Simulation summary

monoclinic NiAs₂O [C2/m]
functional: r²SCAN
ΔE_f: -0.38 eV/atom

Ba2AgSi [R3m]
functional: r²SCAN+rVV10
ΔE_f: -0.35 eV/atom